First-principles data

r²SCAN+rVV10 gives Cd₃Te₂S (P3m1, no. 156) a mass density of 5.53 g/cm^3 and a cohesion energy of 2.56 eV per atom. r²SCAN+U+rVV10 gives GeMoO₅ (P2/c, no. 13) an E_form of -1.8 eV per atom. r²SCAN+U gives NiGeB₂O₆ (R3̄, no. 148) a K_0 of 193 GPa. r²SCAN+U predicts that V₂Co₂O₇ (P2₁/c, no. 14) has a shear modulus of elasticity of 51 GPa and a Young's modulus of elasticity of 132 GPa. HSE06 predicts that N-Nb2O5 (C2/m) has a calculated band gap of 3.2 eV. Experimentally, Nb2O5 (phase not stated) has a band gap of 3.4 eV (n-type). r²SCAN predicts that AlLiSi₂As₄ (P4̄2c, no. 112) has an average volume per atom of 22 Å³/atom. r²SCAN predicts that Sn₂Zn₃Rb₂S₈ (Cccm, no. 66) has a mass density of 3.14 g/cm^3, a signed distance to the hull of all other phases (positive above) of 117 meV per atom and a cohesion energy of 3.23 eV per atom. r²SCAN+U predicts that CsLi3Ni10Te2O18 (C2/m) has an average volume per atom of 12 Å³/atom.